LaSn2Sb (space group P4/mmm) by r2SCAN (remark: doubtful) -> mean carrier speed at the Fermi energy 7.192 10⁵ m/s
LaZn2GaGe (space group Imm2) by PBEsol -> cell volume per atom 19.1 Å³/atom
Ca4MgSe5 (space group R-3m) by SevenNet-l3i5 (machine-learned potential) -> lowest zone-centre optic mode frequency (negative when imaginary) 50.69 1/cm
CdHg2MgTe4 (space group I-4) by PBEsol -> cell volume per atom 34.1 Å³/atom